methylated amorphous SiO2 with 2.8 × 10¹⁴ Si-CH3/cm² and 1.4 × 10¹⁴ OH/cm² (SiOCH model), reaction O-H* + Si2Cl6 → O-SiCl3* + SiHCl3, 1.45 nm² surface unit cell, gas-phase pressure of 10 Pa
functional: transition-state theory on optB88-vdW//r²SCAN+rVV10
remark: r2SCAN+rVV10 missed its lab check on sticking probabilities; one patch of a glass that a learned potential made; the slab may have a lower form; with estimated vibrations
log10 of net reaction events per site per second at 150 °C, disregarding competing reactions: -11.7
log10 of net reaction events per site per second at 250 °C, disregarding competing reactions: -9.9
log10 of net reaction events per site per second at 350 °C, disregarding competing reactions: -8.6
log10 of net reaction events per site per second at 450 °C, disregarding competing reactions: -7.6